DFT results

monoclinic ZrO2 [P21/c], Cl on O's site next to La on Zr's site, charge +1, spin 1/2, on the O site with 3 Zr at a mean 2.09 Å, about C1 symmetry, nucleus: Cl with 2 O at 2.35 to 2.68 Å, 3 Zr at 2.49 to 2.97 Å and 1 La at 2.84 Å, part of the defect, 2.35 Å from the atom with the most spin / HSE06 (remark: this charge is never the stable one; the isotropic part lacks core polarization; in a test radical the isotropic part was over 25% off the all-electron value) / smallest-magnitude principal value of the ³⁵Cl hyperfine tensor: 42.7 MHz / ³⁵Cl A-tensor eigenvalue with the middle absolute value: 43.1 MHz / largest-magnitude principal value of the ³⁵Cl hyperfine tensor: 127 MHz